Crystal & Symmetry & System & Theory & Valence band maximum below the vacuum level [eV] \\
\hline
SnSTe & Imma, No. 74 & (1 1 0)-oriented surface, 11.1-Å-thick slab & HSE06 & 5.94 \\
Hf₂TiSe₆ & - & nanosheet & HSE06 & 5.96 \\
Ca₂CdO₃ & Immm, No. 71 & (0 0 1)-oriented surface, 10.0-Å-thick slab & PBEsol & 3.49 \\
Ba₂Ta₂O₇ & C2/m, No. 12 & (1 1 0)-oriented surface, 18.6-Å-thick slab & revTPSS & 6.05 \\
Fr₂NbSeBr₅ & I4mm, No. 107 & (1 0 0)-oriented surface, 15.1-Å-thick slab & PBEsol & 6.02 \\
quartz-type GeO₂ & - & (10-11)-oriented surface, 13.8-Å-thick slab & r2SCAN & 7.88 \\
Pb3Sn2S3Se2 & I4mm & (110) surface, 11.8 Å film & r²SCAN+rVV10 & 4.50 \\
MgPb4S4Se & C2/m & (100) surface, 11.8 Å film & PBEsol & 4.34 \\